Calculated properties

We ran DFT-PBEsol on tetragonal CuAu2Hf (P4/mmm) (constrained to the TaAu2Cu lattice) (remark: doubtful) and found that its avg. Fermi velocity v_F is 6.415 10⁵ m/s. We ran PBEsol+SOC on orthorhombic GaInSb2 (Pmm2) (remark: doubtful) and found that its avg. Fermi velocity v_F is 9.974 10⁵ m/s. We ran TM on rhombohedral GaIrCaBa (R3m) (remark: doubtful) and found that its avg. Fermi velocity v_F is 2.116 10⁵ m/s. We ran PBEsol+D3(BJ) on orthorhombic Al3Ba (Pmmm) (remark: doubtful) and found that its avg. Fermi velocity v_F is 7.681 10⁵ m/s. When hexagonal IrBaTe (P-6m2) is calculated with DFT-HSE06 (remark: doubtful), the avg. Fermi velocity v_F is 5.686 10⁵ m/s. We ran DFT (LDA) on tetragonal InCu2Co (P4/mmm) and found that its avg. Fermi velocity v_F is 4.027 10⁵ m/s. We ran AM05 on tetragonal AlMoNbW (P4mm) (remark: doubtful) and found that its avg. Fermi velocity v_F is 2.770 10⁵ m/s. We ran DFT-PBEsol on tetragonal MgIn (P4/mmm) (remark: doubtful) and found that its avg. Fermi velocity v_F is 12.74 10⁵ m/s. We ran WC on β-ZrSi (Cmcm) (+1% biaxial strain in the (010) plane) (remark: doubtful) and found that its avg. Fermi velocity v_F is 4.415 10⁵ m/s. When rhombohedral AlZn (R-3m) is calculated with BEEF-vdW (remark: doubtful), the avg. Fermi velocity v_F is 11.64 10⁵ m/s. We ran DFT-r2SCAN on tetragonal Pd2HfLa (P4/mmm) (remark: doubtful) and found that its avg. Fermi velocity v_F is 4.273 10⁵ m/s. When orthorhombic RhIrW2 (Cmmm) is calculated with rSCAN (remark: doubtful), the avg. Fermi velocity v_F is 6.962 10⁵ m/s.